## Hf2Zr3Zn (P4/mmm, #123)
MS-B86bl results
mean atomic volume: 21.4 Å3/atom

## MoGeAs (P3_212, #153)
optB88-vdW results
mean atomic volume: 16.2 Å3/atom

## CsScSSe (R3m, #160)
PET-OMAD-S (machine-learned potential) results
mean atomic volume: 26.4 Å3/atom

## TiTa2V3N6 (P3m1)
LDA results
mean atomic volume: 9.2 Å3/atom

## Mg2CdP2 (P3m1, #156)
r²SCAN results
mean atomic volume: 19.9 Å3/atom

## AuInS2 (P4_2/m, #84)
r²SCAN results
mean atomic volume: 29.8 Å3/atom

## TaIrRhZn (Imm2, #44)
PBEsol results
mean atomic volume: 14.5 Å3/atom

## Sc4Au3In (R-3m, #166)
LDA results
mean atomic volume: 18.7 Å3/atom